Calculated properties

Formula, Symmetry, System, Theory, Result
orthorhombic TiNbGaAl, Pmmm, ε_biax = -2% in the (100) plane, r²SCAN, unit-cell parameter a 4.011 Å; lattice parameter b 3.924 Å; unit-cell edge length c 4.006 Å; ρ_calc 6.255 g/cm³; average nearest-neighbour interatomic distance 2.804 Å; min. Al–1NN distance 2.804 Å
monoclinic Y5GaN6, P2/m, in the unit cell of Sc5GaN6, HSE06, calculated Eg (direct) 0.818 eV
BaIr2As2, I4/mmm, -, MS2, calculated energy band gap 0.00 eV
tetragonal ordered Sc0.875Al0.125N, P4/mmm, -, HSE06, ρ_calc 4.287 g/cm³; average nearest-neighbour interatomic distance 2.169 Å; unit-cell parameter a 3.151 Å; unit-cell edge length c 17.70 Å; mean distance d_avg of the 6 nearest atoms from the Al site 2.169 Å